Calculated properties

CsAlMo2O8 [P-3m1], holes by HSE06 with spin–orbit coupling -> largest ratio of power factor to scattering time at 300 K 7.4 ×10¹⁰ W/(m K² s), largest ratio of power factor to scattering time at 600 K 17 ×10¹⁰ W/(m K² s), largest ratio of power factor to scattering time at 900 K 25 ×10¹⁰ W/(m K² s)
NaMg4V3O12 [I-42d] by r2SCAN (remark: signs depend on the cell's orientation) -> ionic Pockels coefficient r41 0.02 pm/V, ionic Pockels coefficient r63 0.05 pm/V
Sr2CoIrO6 [P-1] by r2SCAN+U and HSE06 -> strongest infrared line wavenumber 608 1/cm, intensity of the strongest IR band 1518 km/mol, total infrared intensity 10004 km/mol, highest LO frequency of the IR-active modes 739 1/cm
Ca3Al3N5 [P-1] by r2SCAN -> rms displacement u_rms of N along [100] at T = 298 K 0.076 Å, RMS atomic displacement (N, b axis, 298 K) 0.083 Å, u_rms,∥c(N, 298 K) 0.078 Å
AgTaF6 [R-3], holes by r2SCAN with spin–orbit coupling (remark: The holes are so heavy that they may hop rather than move in bands, which the calculation assumes) -> largest ratio of power factor to scattering time at 300 K 18 ×10¹⁰ W/(m K² s), largest ratio of power factor to scattering time at 600 K 15 ×10¹⁰ W/(m K² s), largest ratio of power factor to scattering time at 900 K 11 ×10¹⁰ W/(m K² s)
Ba3YScS6 [R-3c] by r2SCAN+rVV10 -> energy above the convex hull 0.0 meV atom⁻¹, cohesive energy of the solid 5.54 eV per atom, crystal density 4.23 g/cm3
In3AsSe3 [Pmn21], electrons by r2SCAN with spin–orbit coupling (remark: The undoped crystal's own electrons and holes change the coefficient by 10 μV/K or more up to 10¹⁸ per cm³ at 900 K, and the second set's often at heavier doping and lower temperature too. Those values hang on the gap, and on giving electrons and holes the same relaxation time. r2SCAN usually makes a gap too narrow. HSE06 gives these bands a gap of 1.01 eV) -> thermopower at 600 K for a doping level of 1e+18 cm⁻³ -308 uV/K, thermopower at 600 K for a doping level of 1e+19 cm⁻³ -138 uV/K, thermopower at 600 K for a doping level of 1e+20 cm⁻³ -43 uV/K
BaZnF6 [R-3m] by r2SCAN (remark: has imaginary modes; may be too low, without LO-TO splitting) -> largest phonon frequency in the Brillouin zone 529 1/cm
beta-GaO(OH) [Pmn21], electrons by r2SCAN with spin–orbit coupling -> thermopower at 300 K for a doping level of 1e+18 cm⁻³ -344 uV/K, thermopower at 300 K for a doping level of 1e+19 cm⁻³ -160 uV/K, thermopower at 300 K for a doping level of 1e+20 cm⁻³ -45 uV/K
NdCrGe3 [P63/mmc] by r2SCAN -> average on-site IFC (Nd) 87 N/m, average on-site IFC (Cr) 130 N/m, average on-site IFC (Ge) 124 N/m
CdAs2 [I4122] by r2SCAN+rVV10 -> coefficient of thermal expansion (CTE) in the a direction at 300 K 8.6 ppm/°C, αb (300 K) 8.6 ppm/°C, lattice thermal expansion coefficient (1/c)(dc/dT) at 300 K 7.4 ppm/°C
ZrOSe [P213], holes by HSE06 with spin–orbit coupling -> thermopower at 600 K for a doping level of 1e+18 cm⁻³ 609 uV/K, thermopower at 600 K for a doping level of 1e+19 cm⁻³ 412 uV/K, thermopower at 600 K for a doping level of 1e+20 cm⁻³ 221 uV/K, thermopower at 600 K for a doping level of 1e+21 cm⁻³ 80 uV/K